Task: estimate the HSE06 ΔSCF on r²SCAN+rVV10 geometries result for a C atom (bonded to 2 H, N and C; C-N 1.46 Å, C-C 1.53 Å; one of 3 alike) of intact adsorbed Hf(NEtMe)4 on bare (0001) β-Si3N4 (coverage 0.67 × 10¹⁴ cm⁻²) (remark: not checked against measurements; the surface is metastable, as it has a lower form; partly dissociated, with a bond stretched by over 18%).
Answer: C 1s CLS relative to C bonded to 2 H, one N and one C in an isolated Hf(NEtMe)4 molecule 0.42 eV

Task: estimate the RPBE//rev-vdW-DF2 result for SiCl4* dissociation to SiCl3* + Cl* on the (111) face of Si-terminated CoSi2 carrying 0.7 diisopropyl-diazabutadiene per nm² (1.49 nm² cell, iPr-dad: 1,4-diisopropyl-1,4-diazabutadiene).
Answer: transition-state energy referenced to the vapor-phase reactant 1.65 eV